Calculated properties

formula  case  method  remark  ΔE, separated reactants → adsorbed products [eV]
a-HfO2 (6.7 OH/nm²)  reaction [C5H13O2Si]* + MoCl5 → Cl* + [C5H13O2Si]MoCl4* at a full inhibitor layer of trimethoxy(propyl)silane (bound by Si(nPr)(OMe)3 + H* → SiC5H13O2* + CH4O; 2.5 per nm²), slab cell with a surface area of 1.19 nm²  optB88-vdW//r²SCAN+rVV10  not checked against measurements; its electronic state is in doubt; one patch of a glass that a learned potential made  0.39